Relaxed structures from a DFT study of S on C's site next to interstitial H in C (Fd-3m)

They can include metastable forms and reference structures, such as a clean host or a free molecule. Learned potentials proposed many of the starting structures, and made any amorphous part.

A periodic cell (C255HS, charge -1), relaxed in r2SCAN:
257
Lattice="-7.1195 7.1195 7.1195 7.1195 -7.1195 7.1195 7.1195 7.1195 -7.1195" pbc="T T T"
C 7.117 5.341 -5.341
C 5.337 7.12 -5.338
C 5.338 5.337 -3.564
C 3.562 7.124 -3.559
C 7.117 7.12 -3.563
C 3.563 10.675 -3.56
C 9.787 2.67 -2.671
C 4.448 4.447 -2.675
C 8.008 4.447 -2.677
C 2.676 6.239 -2.671
C 6.229 6.225 -2.677
C 4.451 8.01 -2.673
C 3.555 1.781 -1.781
C 10.658 1.78 -1.762
C 5.339 3.548 -1.793
C 1.791 3.579 -1.766
C 8.9 3.558 -1.783
C 3.562 5.341 -1.784
C 7.12 5.328 -1.794
C 1.781 7.128 -1.779
C 5.34 7.114 -1.788
C 3.559 8.9 -1.783
C 2.666 0.895 -0.889
C 9.776 0.892 -0.873
C 4.448 2.665 -0.894
C 8.008 2.662 -0.894
C 6.228 4.426 -0.914
C 2.677 4.457 -0.885
C 0.892 6.247 -0.878
C 4.451 6.22 -0.904
C 8.012 6.218 -0.907
C 2.667 8.011 -0.896
C 6.23 7.999 -0.902
C 4.448 9.787 -0.895
C 2.666 11.571 -0.893
C 0.919 2.698 -0.843
C 3.556 0.003 -0.002
C 7.116 -0.003 0.003
C 10.673 -0.003 0.009
C 1.792 1.789 0.019
C 5.338 1.776 -0.003
C 8.891 1.776 0.008
C 7.12 3.545 -0.013
C 0.007 3.59 0.035
C 3.562 3.556 0.001
C 1.782 5.348 0.008
C 5.343 5.303 -0.039
C 8.901 5.332 -0.008
C 0.001 7.134 0.012
C 3.556 7.115 -0.013
C 7.126 7.095 -0.032
C 1.775 8.903 -0.006
C 5.336 8.888 -0.012
C 6.227 6.165 0.823
C 2.666 -0.886 0.888
C 6.226 -0.891 0.893
C 9.784 -0.892 0.895
C 13.346 -0.888 0.89
C 0.89 0.895 0.895
C 4.448 0.889 0.89
C 8.003 0.888 0.895
C 11.565 0.891 0.897
C -0.889 2.682 0.905
C 2.677 2.67 0.901
C 6.228 2.662 0.885
C 9.787 2.668 0.896
C 4.451 4.437 0.88
C 8.013 4.429 0.875
C 0.893 4.465 0.911
C 2.67 6.23 0.89
C -0.892 6.254 0.914
C 0.889 8.017 0.893
C 4.447 7.989 0.862
C -0.892 9.792 0.891
C 2.662 9.787 0.877
C 0.887 11.572 0.887
C 7.127 5.305 1.75
C 5.341 7.023 1.688
C 3.558 -1.774 1.778
C 7.113 -1.782 1.789
C 10.674 -1.783 1.783
C 1.777 0.003 1.78
C 5.337 0 1.781
C 8.895 -0.001 1.784
C -0.001 1.784 1.786
C 3.563 1.78 1.785
C 7.116 1.776 1.78
C 10.677 1.779 1.784
C 5.34 3.55 1.774
C -1.779 3.566 1.79
C 1.781 3.562 1.789
C 8.901 3.551 1.778
C 3.556 5.328 1.776
C 0.001 5.353 1.795
C -1.78 7.133 1.792
C 1.78 7.123 1.782
C -0.001 8.904 1.783
C 3.55 8.901 1.77
C 1.778 10.682 1.777
C 6.292 7.79 2.453
C 8.038 6.183 2.642
C 4.378 9.852 2.607
C 2.662 -2.656 2.673
C 6.223 -2.666 2.69
C 9.782 -2.671 2.674
C 0.886 -0.886 2.668
C 4.448 -0.885 2.672
C 8.007 -0.887 2.675
C 11.567 -0.891 2.67
C -0.892 0.891 2.671
C 2.669 0.891 2.671
C 6.228 0.89 2.671
C 9.788 0.89 2.672
C -2.669 2.669 2.674
C 0.889 2.671 2.674
C 4.451 2.666 2.671
C 8.008 2.666 2.669
C 2.667 4.444 2.672
C 6.231 4.435 2.657
C 9.796 4.439 2.67
C -0.891 4.455 2.678
C -2.671 6.234 2.675
C 0.889 6.234 2.678
C 4.449 6.205 2.653
C -0.892 8.016 2.676
C 2.667 8.011 2.67
C 0.889 9.791 2.668
C -0.892 11.568 2.667
C 5.336 5.325 3.548
C 7.143 7.042 3.483
C 10.674 -3.559 3.56
C 3.55 -3.55 3.559
C 7.132 -3.509 3.612
C 1.775 -1.773 3.556
C 5.336 -1.768 3.571
C 8.908 -1.763 3.569
C 3.559 0.003 3.559
C 7.118 0.004 3.563
C -1.78 1.78 3.56
C 1.778 1.78 3.56
C 5.34 1.78 3.56
C 8.898 1.78 3.56
C -0.003 3.559 3.564
C 3.558 3.556 3.561
C 7.118 3.554 3.556
C -1.782 5.343 3.564
C 1.772 5.332 3.564
C 8.911 5.321 3.551
C -0.001 7.122 3.565
C 3.539 7.102 3.56
C -1.783 8.9 3.56
C 1.78 8.9 3.559
C -0.001 10.677 3.555
C 2.667 -0.884 4.448
C 0.888 0.889 4.446
C 4.451 0.893 4.45
C -0.892 2.669 4.45
C 2.668 2.668 4.45
C 6.228 2.669 4.449
C 9.789 2.669 4.449
C 4.445 4.443 4.449
C 8.01 4.445 4.445
C 2.656 6.213 4.447
C 6.223 6.209 4.424
C -2.674 8.011 4.449
C -0.892 9.783 4.443
C 9.785 -4.444 4.452
C 4.447 -2.642 4.47
C 8.036 -2.624 4.472
C 6.23 -0.878 4.46
C 8.008 0.894 4.451
C -2.671 4.45 4.451
C 0.884 4.445 4.452
C -0.893 6.231 4.453
C 4.346 7.943 4.517
C 0.888 8.008 4.452
C 6.292 -4.232 4.669
C 3.556 -1.766 5.345
C 1.781 -0.001 5.332
C 5.34 0.009 5.345
C -0.001 1.777 5.335
C 3.562 1.78 5.336
C 7.117 1.784 5.34
C -1.782 3.559 5.339
C 1.775 3.556 5.341
C 5.337 3.558 5.339
C 8.897 3.56 5.337
C -3.563 5.342 5.337
C -0.004 5.337 5.343
C 3.554 5.331 5.342
C 7.114 5.338 5.332
C -1.784 7.121 5.338
C 1.774 7.116 5.344
C -0.001 8.895 5.337
C 7.143 -5.263 5.418
C 5.341 -3.468 5.436
C 7.126 -1.748 5.365
C 5.315 7.104 5.355
C 6.223 -6.204 6.25
C 2.67 -2.67 6.229
C 4.451 -0.876 6.239
C 2.676 0.891 6.22
C 6.229 0.898 6.235
C 0.888 2.665 6.227
C 4.447 2.67 6.231
C 8.005 2.671 6.226
C -0.893 4.447 6.231
C 2.664 4.445 6.232
C 6.226 4.449 6.228
C -2.672 6.233 6.226
C 0.885 6.226 6.233
C 4.444 6.215 6.244
C 8 6.237 6.223
C -0.893 8.007 6.229
C 4.449 -4.432 6.254
C 6.227 -2.602 6.294
C 7.114 -7.111 7.121
C 5.336 -5.327 7.134
C 3.556 -3.555 7.131
C 3.562 0.005 7.118
C 1.789 1.771 7.103
C 5.338 1.784 7.122
C -3.561 3.562 7.114
C -0.006 3.551 7.122
C 3.554 3.557 7.123
C 7.117 3.562 7.118
C -5.345 5.344 7.115
C -1.784 5.345 7.115
C 1.773 5.335 7.125
C 5.335 5.333 7.126
C 5.343 -1.741 7.157
C 4.451 -2.66 8.023
C 2.677 -0.895 8.002
C 0.916 0.868 7.964
C 4.448 0.896 8.013
C -0.896 2.65 8.006
C 2.662 2.666 8.011
C 0.882 4.442 8.017
C 4.446 4.445 8.014
C -2.669 4.463 7.997
C 0.013 1.728 8.849
C 3.562 -1.781 8.903
C 1.791 -0.014 8.88
C 3.555 1.78 8.899
C -1.784 3.566 8.894
C 1.766 3.553 8.907
C 5.336 3.558 8.901
C 2.666 0.888 9.784
C 0.858 2.649 9.81
C 4.445 2.669 9.79
C 3.555 0.001 10.678
S -1.531 1.791 10.668
C 1.777 1.78 10.679
H -0.867 1.018 11.441
C 2.666 -0.891 11.565
C 0.902 0.906 11.554
C 1.773 0.008 12.452
